DFT results

Q: What does r²SCAN+rVV10 give for BaSe3 (P-42_1m, tetragonal)?
A: The bulk modulus is 37 GPa.

Task: estimate the r2SCAN result for WMo3 (Fm-3m).
Answer: density 12.47 g/cm³, energy above competing phases 1 meV/atom, cohesive energy 6.21 eV/atom and states at Fermi level 0.53 per eV per atom

Task: estimate the r2SCAN result for Gd3AsO7 (Pnma, orthorhombic).
Answer: formation energy -3.1 eV per atom

Q: What does r2SCAN give for Ag2ZnSnS4 (I-42m)?
A: The lattice thermal conductivity in its best direction at 300 K by the Boltzmann equation in r2SCAN is 1.59 W/(m K).

Task: estimate the G₀W₀@r²SCAN+U result for ferberite (FeWO4) (P2/c, monoclinic) (start: r²SCAN+U).
Answer: band gap by G0W0 from r2SCAN+U 1.66 eV, least direct gap within one spin by G0W0 from r2SCAN+U 1.69 eV, splitting of the conduction edge between the spins by G0W0 from r2SCAN+U 0.00 eV and splitting of the valence edge between the spins by G0W0 from r2SCAN+U 0.00 eV

Q: What does r²SCAN+rVV10 give for Cu2MoSe4 (I-42m, tetragonal)?
A: The volume is 23 Å³ per atom.

Task: estimate the r²SCAN+rVV10 result for the (010) surface of MgGe2Sb2 (Cmcm).
Answer: surface energy 0.4 J/m²

Q: What does HSE06 give for AgMgGaSe3 (Cm, monoclinic)?
A: The magnetic moment is 0.0 μB per atom.